Calculated properties

| compound | symmetry | case | theory | remark | defect formation energy [eV] |
|---|---|---|---|---|---|
| altaite (PbTe) | - | neutral Te vacancy, 32-atom cell, Te-rich | DFT (PBE) | doubtful | 2.1 |
| Ta5NbN6 | Cm | neutral Ta vacancy (site 2 of 4), 24-atom cell, from the pure elements | PET-OMAD-S (machine-learned potential) | - | 4.2 |
| Mg2ZnO3 | I4/mmm, #139 | neutral Mg-on-Zn antisite, under +0.75% of biaxial strain in the (001) plane, 30-atom cell, from the pure elements | SevenNet-l3i5 (machine-learned potential) | - | -2.8 |
| MgCd2STe2 | I-4m2, #119 | neutral H interstitial, 30-atom cell, from the pure elements | DFT (r2SCAN) | doubtful: it includes the strain energy of another functional's geometry | 1.7 |
| WS2 | - | neutral W vacancy in a sheet, under +1.2% of biaxial strain in its plane, 36-atom cell, W-rich | PET-OMAD-S+D3(BJ) (machine-learned potential) | - | 5.7 |
| PtMoTe4 | P-6m2, #187 | neutral Pt-on-Te antisite (next to 3 Mo), 24-atom cell, from the pure elements | rev-vdW-DF2 | - | 2.3 |
| ordered TiW0.5Mo0.5Al6 | I4/mmm, #139 | neutral Al-on-Ti antisite, 32-atom cell, from the pure elements | DFT (PBE) | doubtful: it includes the strain energy of another functional's geometry | 3.2 |
| β-Si3N4 | P63/m, #176 | neutral H interstitial, 28-atom cell, N-rich | r2SCAN+rVV10 | doubtful: it includes the strain energy of another functional's geometry | 4.1 |
| Ba2CuO2Se | P4/mmm, #123 | neutral Ba vacancy, 24-atom cell, from the pure elements | DFT (PBE) | - | 6.1 |
| ordered Cd0.5Zn0.5S | P3m1, #156 | neutral Cd-on-Zn antisite (site 2 of 2), 32-atom cell, from the pure elements | PW91 | doubtful: it includes the strain energy of another functional's geometry | 0.5 |
| ordered In0.5Al0.5P0.75As0.25 | Amm2, #38 | neutral As-on-Al antisite (next to 4 P), 32-atom cell, from the pure elements | r2SCAN+D3(BJ)-ATM | - | 3.0 |
| ScGa2Al3N6 | C2/m, #12 | neutral N vacancy (site 2 of 2), 36-atom cell, from the pure elements | DFT (PBE) | - | 3.7 |
| La2Y3LuO9 | Cm, #8 | neutral La-on-Y antisite (site 1 of 3), 30-atom cell, from the pure elements | DFT (PBE) | - | 0.3 |
| dhcp Pd | P63/mmc | neutral Pd vacancy (site 1 of 2), 36-atom cell, from the pure elements | GFN1-xTB (tight binding) | - | 0.9 |
| Pb3Si2C3 | - | neutral Pb vacancy (next to 3 C) in a sheet, 32-atom cell, from the pure elements | PET-MAD-S 1.6 (machine-learned potential) | - | 0.8 |
| LiMgN | Pnma | neutral Li vacancy, 24-atom cell, from the pure elements | DFT (LDA) | doubtful: it includes the strain energy of another functional's geometry | 2.2 |
| ScGaAlInO6 | R3 | neutral Al-on-Sc antisite, 40-atom cell, from the pure elements | DFT (PBE) | doubtful: it includes the strain energy of another functional's geometry | 1.4 |
| Fe4CoNi3 | Cmmm, #65 | neutral Ni vacancy (next to 2 Co, 8 Fe and 2 Ni), 32-atom cell, from the pure elements | MACE-MPA-0 (machine-learned potential) | - | 2.0 |
| FeSbO4 | Cmmm, #65 | neutral Sb vacancy, 24-atom cell, from the pure elements | DFT (r2SCAN) | doubtful: it includes the strain energy of another functional's geometry | 10.5 |
| HfNbN2 | P-3m1, #164 | neutral Hf vacancy, 32-atom cell, from the pure elements | revTPSS | doubtful: it includes the strain energy of another functional's geometry | 3.0 |
| TiTaSi4 | Amm2, #38 | neutral Ti vacancy, 30-atom cell, from the pure elements | DFT (r2SCAN) | doubtful: it includes the strain energy of another functional's geometry | 1.9 |
| MnS | Cmc21 | neutral S vacancy, 32-atom cell, S-rich | DFT (r2SCAN) | doubtful: it includes the strain energy of another functional's geometry | 3.9 |
| AgAl5S8 | F-43m, #216 | neutral S vacancy (next to 4 Al), 28-atom cell, from the pure elements | DFT (PBEsol) | doubtful: it includes the strain energy of another functional's geometry | 3.7 |
| GeSi3O8 | Cmmm | neutral Si vacancy (site 1 of 2), 24-atom cell, from the pure elements | DFT (PBE) | - | 13.4 |
| GaAl5Sb6 | Pm, #6 | neutral Al-on-Sb antisite (site 6 of 6), 24-atom cell, from the pure elements | PBE+D3(BJ) | doubtful: it includes the strain energy of another functional's geometry | 2.4 |
| Mg5ZnO6 | Amm2 | neutral O vacancy (site 5 of 6), 48-atom cell, from the pure elements | SevenNet-l3i5 (machine-learned potential) | - | 5.6 |
| HfSSe | Pm | neutral Se-on-S antisite (site 3 of 4), 24-atom cell, from the pure elements | PET-OMat-S+D3(BJ) (machine-learned potential) | - | 0.6 |
| GeSi4 | R3m | neutral Si interstitial, 40-atom cell, Si-rich | DFT (PBEsol) | doubtful | 3.1 |
| TiSn2SSe5 | P3m1, #156 | neutral S-on-Se antisite (site 4 of 5), 36-atom cell, from the pure elements | PBE+D3(BJ) | - | -0.4 |
| ordered Ba0.2Sr0.8O | Immm, #71 | neutral O vacancy (site 3 of 3), 30-atom cell, from the pure elements | DFT (LDA) | doubtful: it includes the strain energy of another functional's geometry | 6.8 |
| InGaAlAs3 | P3m1 | neutral Al vacancy, 24-atom cell, from the pure elements | PET-MAD-S 1.6 (machine-learned potential) | - | 4.1 |
| ordered W0.75Mo0.25Ge0.25Si1.75 | Cm, #8 | neutral Si vacancy (site 7 of 7), 36-atom cell, from the pure elements | r2SCAN+rVV10 | doubtful: it includes the strain energy of another functional's geometry | 2.9 |